Calculated properties

Hf₂TiVO₈ (Immm, orthorhombic) by SevenNet-l3i5 (machine-learned potential) → energy difference ΔE with respect to the Imm2 ordered configuration 5.555 meV atom⁻¹
SnGe4Se5 (C2/m), -0.5% uniaxial strain along [100] by r2SCAN meta-GGA → maximum distance from Se to its first-shell neighbors 2.940 Å, mean lateral strain ε_lat 0.119 %
NbPt3 (Pm-3m), -0.75% uniaxial strain along [001] by r2SCAN meta-GGA → density of states within about 0.2 eV of the Fermi energy 1.286 states/eV per atom, average v_F 2.617 10⁵ m/s, energy difference ΔE with respect to the unstrained lattice 0.507 meV atom⁻¹, uniaxial stress (tension positive) -1.449 GPa
SnPb12Si (R3m) by r2SCAN meta-GGA → atomic volume 40 Å^3/atom
SrOsF6 (R-3) by r²SCAN-L → net magnetization 0.2 Bohr magnetons per atom
Mg₂V₂O₇ (magnesium pyrovanadate) (P-1, triclinic) by DFT-LDA → calculated minimum direct band gap 2.962 eV
PtNi₅Si₆ (Pmm2, orthorhombic) by DFT (PBEsol) → heat of formation -0.5 eV per atom
FePdPt₂Ni₄ (P-4m2, tetragonal), under an applied pressure of 6 GPa by DFT (PBEsol) → density of states within about 0.4 eV of the Fermi energy 1.195 states/eV per atom, near-E_F spin polarization -37.33 %, maximum local spin moment 2.859 μ_B
NiPtAg₄Cu₁₀ (Pm, monoclinic), -1.5% axial strain in the [001] direction by DFT (PBEsol) → density of states within about 0.4 eV of the Fermi energy 0.397 states/eV per atom, energy difference ΔE with respect to the unstrained lattice 1.756 meV atom⁻¹, uniaxial stress (tension positive) -2.885 GPa
SrB₂PbO₆ (R-3, rhombohedral) by r2SCAN meta-GGA → atomic volume 13 Å^3/atom
Ga₃In₄As₄Sb₃ (R3m, rhombohedral), -2% equibiaxial strain in (0001) by MACE-MPA-0 (machine-learned potential) → energy difference ΔE with respect to the unstrained lattice 7.799 meV atom⁻¹, average in-plane normal stress (+ tensile, − compressive) -2.153 GPa
Ir₃CuAl₄ (Pmmm, orthorhombic) by DFT (PBEsol) → calculated E_g 0.0 eV
InGaB₂As₄ (P1, triclinic), -0.75% equibiaxial strain in (001) by r2SCAN meta-GGA → maximum distance from In to its first-shell neighbors 2.538 Å, out-of-plane strain normal to (001) 0.620 %
In₆GaAlN₈ (P3m1, trigonal) by DFT (PBEsol) → harmonic mean of the directional hole effective masses 0.145 m₀
ZnAl₂O₄ (zinc aluminate) (P-42m, tetragonal), same cell size and shape as CdAl₂O₄ by PBEsol+SOC → calculated minimum direct band gap 2.405 eV
Sc₂S₃ (scandium(III) sulfide) (Fddd, orthorhombic), +1.2% equibiaxial strain in (001) by DD-PBE0 → calculated minimum direct band gap 2.010 eV; vs experimental value: unstrained Sc2S3 (Fddd): band gap = 2.8 eV